Computed values

PBE run on Ba2Hf2O5S (No. 139), -2.25% uniaxial strain along [110], other dimensions held finished: harmonic mean of the directional hole effective masses = 0.495 m0, strain energy = 8.040 meV atom⁻¹, stress along the uniaxial loading direction (positive for tension) = -6.987 GPa
rVV10 run on h-BN (No. 194), +2% biaxial strain in the (0001) plane (remark: doubtful) finished: harmonic mean of the directional hole effective masses = 0.988 m0
GLLB-SC run on Sc3InN4 (No. 65) finished: harmonic mean of the directional hole effective masses = 0.575 m0
PBEsol run on LaAlZrO5 (Amm2), at 6 GPa (remark: doubtful) finished: harmonic mean of the directional hole effective masses = 5.586 m0
PBEsol run on Ga3AlAs3Sb (Cm), -0.8% uniaxial strain along [001] finished: harmonic mean of the directional hole effective masses = 0.092 m0, strain energy = 0.560 meV atom⁻¹, stress along the uniaxial loading direction (positive for tension) = -0.821 GPa
LDA run on Ba2ScGaO4F2 (I4/mmm) (remark: doubtful) finished: harmonic mean of the directional hole effective masses = 1.091 m0
r2SCAN run on SnSiO4 (No. 141) finished: harmonic mean of the directional hole effective masses = 2.514 m0
LDA run on BaSnTi2O7 (Imma) finished: harmonic mean of the directional hole effective masses = 0.649 m0
r2SCAN run on Sc2YAlO6 (No. 187) (remark: doubtful) finished: harmonic mean of the directional hole effective masses = 2.982 m0
r2SCAN run on AlB2N2P (No. 8) (remark: doubtful) finished: harmonic mean of the directional hole effective masses = 0.499 m0
PBEsol run on Pb3HfTi2O9 (No. 164) finished: harmonic mean of the directional hole effective masses = 0.453 m0
PBEsol run on MgSn2ZnO4 (Pm) finished: harmonic mean of the directional hole effective masses = 0.641 m0
PBE run on Cs2KSbI6 (No. 225) (remark: doubtful) finished: harmonic mean of the directional hole effective masses = 1.342 m0
PBEsol run on SnGeTe2, sheet finished: harmonic mean of the directional hole effective masses = 0.088 m0
PBE+D3(BJ) run on GaAlO3 (No. 8) finished: harmonic mean of the directional hole effective masses = 3.779 m0
LDA run on ZrSiC2 (No. 156) finished: harmonic mean of the directional hole effective masses = 1.110 m0
GLLB-SC run on GaAlN2 (No. 156), +1% uniaxial strain along [1-100] finished: harmonic mean of the directional hole effective masses = 0.576 m0
optB88-vdW run on MgGe2ZrO5 (No. 156), +0.75% biaxial strain in the (0001) plane finished: harmonic mean of the directional hole effective masses = 4.195 m0
PBE run on WPbSi2O8 (No. 6) finished: harmonic mean of the directional hole effective masses = 0.819 m0
PBE run on TaNbO5 (No. 26) (remark: doubtful) finished: harmonic mean of the directional hole effective masses = 4.261 m0
PBEsol run on Sn3SiO8 (No. 148), +0.5% biaxial strain in the (0001) plane (remark: doubtful) finished: harmonic mean of the directional hole effective masses = 2.698 m0
PBE run on P2MoO8 (No. 58) (remark: doubtful) finished: harmonic mean of the directional hole effective masses = 1.800 m0
PBE run on Ga3Al3Sb3Bi2As (No. 8), at 6 GPa finished: harmonic mean of the directional hole effective masses = 0.107 m0
LDA run on Ca3BN3 (P4/mmm), +1.5% uniaxial strain along [100] (remark: doubtful) finished: harmonic mean of the directional hole effective masses = 0.604 m0